| Formula | Space group | Method | Shear modulus [GPa] | Young's modulus [GPa] | lab value |
|---|---|---|---|---|---|
| AgFe2GaTe4 | I-42m | r2SCAN+rVV10 | 15 | 42 | - |
| Ag2NiF4 | Pbam | r2SCAN meta-GGA | 21 | 58 | - |
| RbSe4 | Pbcm | r2SCAN+rVV10 | 5 | 15 | - |
| Mg6RuO8 | Fm-3m | r2SCAN meta-GGA | 100.1 | 244 | - |
| Rb2CrF6 | I4/mmm | r2SCAN meta-GGA | 9 | 24 | - |
| Hf2Al4C5 | R-3m | r2SCAN meta-GGA | 144 | 348 | - |
| Na3BP2 | P21/c | r2SCAN+rVV10 | 10 | 28 | - |
| VMnP | Pnma | r2SCAN meta-GGA | 115 | 284 | - |
| Mg4HgO5 | C2/m | r2SCAN meta-GGA | 74 | 191 | - |
| Cu2TiTe3 | C2/m | r2SCAN+rVV10 | 30 | 75 | - |
| AgGaGeS4 (silver gallium germanium sulfide) | P1 | r2SCAN meta-GGA | 17 | 43.2 | - |
| wurtzite lithium bromide | P63mc | r2SCAN+rVV10 | 7 | 19 | LiBr (NaCl structure, Fm-3m): Young's modulus = 37.67 GPa (polycrystal, 298 K, Voigt-Reuss-Hill average of single-crystal constants, from single-crystal elastic constants); LiBr (rock salt, Fm-3m): shear modulus = 15.06 GPa (295 K, Hill average of single-crystal elastic constants, ultrasonic pulse) |